Calculated properties

| compound | space group | functional | result |
|---|---|---|---|
| Ca2Zn2SO3 | Pmm2 | DFT (PBEsol) | mean distance from S to its 6 nearest neighbours 2.524 Å |
| Bi4Te4SO | P2/m | rev-vdW-DF2 | mean distance from S to its 6 nearest neighbours 2.950 Å; mean distance from O to its 6 nearest neighbours 2.770 Å |